DFT results

[r²SCAN] InGaZnO4 (amorphous, low density, 4.75 g/cm³), 9 O atoms (those within 4 Å of the defect) at an O vacancy (charge +2; the missing O was bonded to 1 Ga and 2 Zn; nearest metals Ga at 2.5 Å, Zn at 2.8 Å, Zn at 2.9 Å, In at 3.0 Å and Ga at 3.7 Å) (remark: not checked against measurements; a learned potential made the glass; without the cell's charged background, about 0.2 eV higher per unit of positive charge): initial-state contribution to the mean oxygen 1s binding-energy shift from the same atoms in the absence of the defect = 0.38 eV